[GGA-PBEsol] In3AlGa2P3Sb3 [#157]: formation energy = -0.16 eV/atom
[HSE06] PbBiTe3 [#11] (remark: doubtful: it includes the strain energy of another functional's geometry): formation energy = -0.22 eV/atom
[SevenNet-0 (machine-learned potential)] ordered Na0.8Li0.2I [#166]: formation energy = -1.37 eV/atom
[vdW-DF-cx] CaTa2Sb2O11 [#8] (remark: doubtful: it includes the strain energy of another functional's geometry): formation energy = -2.16 eV/atom
[GGA-PBEsol] CuSiSbS [#160]: formation energy = -0.16 eV/atom
[rVV10] Rh5Ni [#164]: formation energy = 0.03 eV/atom
[MACE-MPA-0 (machine-learned potential)] Sr4GaSi3 [Pmm2]: formation energy = -0.46 eV/atom
[GGA-PBEsol] MgCu2PbSe4 [#82]: formation energy = -0.42 eV/atom
[LDA] Sr2FePbO6 [#87] (remark: not the ground state; doubtful: it includes the strain energy of another functional's geometry): formation energy = -2.18 eV/atom
[PET-OMAD-S (machine-learned potential)] GeAs4S7 [#164] (remark: doubtful: it includes the strain energy of another functional's geometry): formation energy = -0.14 eV/atom
[BEEF-vdW] Ag2LiSbTe4 [#121]: formation energy = -0.19 eV/atom
[OFR2] Ge2SnSSe2 [#5], C2-type order, 50% pairs of dissimilar atoms (remark: doubtful: it includes the strain energy of another functional's geometry): formation energy = -0.25 eV/atom
[r²SCAN+D3(BJ)] LuVBiO [#51]: formation energy = -1.63 eV/atom
[GGA-PBEsol] ZrSi5C3Ge3 [#156]: formation energy = 0.15 eV/atom
[GGA-PBEsol] Fe6CSi2 [#189], moments aligned ferromagnetically: formation energy = -0.27 eV/atom
[RPA@r²SCAN] CuPtO3 [#148]: formation energy = -0.50 eV/atom